Task: estimate the HSE06-D3(BJ) on r²SCAN+rVV10 geometries result for antiparallel 2L HfSe₂ at the AbC AcB → AbC BaC sliding midpoint (at 2 GPa vertical pressure, sites listed from the bottom up, capitals for anions) (remark: not checked against measurements; sensitive to the layer spacing, which this method didn't relax).
Answer: energy (enthalpy) with respect to AbC AcB stacking 34.12 meV per unit cell

Task: estimate the transition-state theory on ωB97M-V//r²SCAN+rVV10 result for tetrakis(dimethylamido)hafnium adsorbed on a full inhibitor layer of aniline (bound by aniline + OH* → C6H6N* + H2O; 3.9 per nm²) on amorphous Ta₂O₅ surface with an OH density of 4.7 nm⁻² (cell footprint 1.27 nm²) (remark: not checked against measurements; one patch of a glass that a learned potential made; the slab has a lower form; with estimated vibrations).
Answer: Arrhenius parameter E_a of molecular desorption at 250 °C 0.76 eV, log10 k_des (k_des in s⁻¹) for desorption of the intact molecule at 150 °C 10.0, log10 k_des (k_des in s⁻¹) for desorption of the intact molecule at 250 °C 11.8 and log10 k_des (k_des in s⁻¹) for desorption of the intact molecule at 350 °C 13.0

Q: What does rev-vdW-DF2//r²SCAN+rVV10 give for the reaction [I]* + Hf(NMe2)4 → NMe2* + [I]Hf(NMe2)3 (Hf(NMe2)4 = tetrakis(dimethylamido)hafnium) at a full inhibitor layer of iodoethane (bound by EtI → C2H5* + I*; 1.7 per nm²) on amorphous HfO₂ surface with an OH density of 6.7 nm⁻² (cell footprint 1.19 nm²) (remark: not checked against measurements; crowded by its periodic images; from a constrained structure, not a true saddle; one patch of a glass that a learned potential made; the constraint may raise the top)?
A: The activation barrier from the adsorbed state is 0.40 eV.

Q: What does r²SCAN-D4//ωB97X-D3(BJ) give for gaseous Ga(OAc)3 (name: tris(acetato)gallium) (remark: not checked against measurements)?
A: The IP_vert is 9.63 eV, the adiabatic ionization energy (rearranged cation) is 9.28 eV, the AEA (anion rearranges) is 0.52 eV and the anion vertical detachment energy (after anion rearrangement) is 3.14 eV.

Task: estimate the RPBE//rev-vdW-DF2 result for the reaction MoF* → Mo* + F* on Si-terminated hexagonal MoSi2(10-11) (remark: the saddle has no imaginary mode on a rigid slab; an earlier saddle may be higher).
Answer: E_a from the adsorbed reactant 1.09 eV

Q: What does r2SCAN meta-GGA give for an O atom (bonded to 3 Ga; 3.05 Å from the defect) at interstitial H (charge -1; as a hydroxyl; nearest metals Ga at 2.5 Å, Ga at 2.5 Å, Ga at 2.5 Å, In at 2.5 Å and Ga at 3.1 Å) in amorphous In-Ga mixed oxide with a molar In-to-Ga ratio of 1:1 (remark: not checked against measurements; a learned potential made the glass; metals trap two of the electrons, and in HSE06 such forms are almost never as stable as charge +1; includes a lasting rearrangement of the glass; without the cell's charged background, about 0.2 eV higher per unit of positive charge; with the core hole its sign may differ)?
A: The O 1s BE shift (initial state only) vs. mean O BE of the defect-free film is -0.47 eV and the O 1s binding energy shift without final-state effects, relative to the same atom in the absence of the defect is -0.84 eV.

Q: What does HSE06 hybrid DFT give for Si on Ga's site next to interstitial O in beta-Ga2O3 (space group C2/m) (charge 0, spin 1/2, on the Ga site with 4 O at a mean 1.84 Å, about C1 symmetry, nucleus: Ga with 6 O at 1.93 to 2.12 Å, 2.6 Å from the atom with the most spin) (remark: this charge is never the stable one)?
A: The ⁶⁹Ga quadrupolar coupling constant C_Q is -15.7 MHz, the EFG asymmetry parameter η is 0.39, the local spin population from Voronoi analysis is -0.004 electrons, the PAW-sphere s spin population of the atom is -0.001 electrons and the local p-channel spin population (PAW-sphere projection) is -0.003 electrons.

Task: estimate the HSE06 on r²SCAN geometries result for a Ga atom (neighbours O at 1.89, 1.91 and 1.93 Å; nearest metal Zn at 2.81 Å; 2.07 Å from the defect) with the most spin in its sphere at an O vacancy holding one H (charge 0; as H on metal; the missing O was bonded to 2 Ga and 1 Zn; nearest metals Ga at 1.7 Å, Ga at 2.1 Å, Zn at 2.2 Å, Ga at 3.1 Å and Ga at 3.3 Å) in amorphous Ga-Zn mixed oxide with a molar Ga-to-Zn ratio of 2:1 (remark: a learned potential made the glass; it may ionize in a larger cell; this form is never the stable one in HSE06).
Answer: integrated s spin density within the atom's PAW sphere 0.176 electrons, l = 1 projected spin population in the atom's PAW augmentation sphere 0.094 electrons and n_d↑ − n_d↓ in the atom's PAW sphere 0.008 electrons